Crystal	Symmetry	Functional	Remark	Energy relative to the composition-weighted average of Fe₂Si₈As₃P₅ and Fe₂Ge₈As₃P₅ in their P1 forms [meV atom⁻¹]
Fe₂SiGe₇As₃P₅	No. 1	r2SCAN+rVV10	doubtful: it includes the strain energy of another functional's geometry	6.544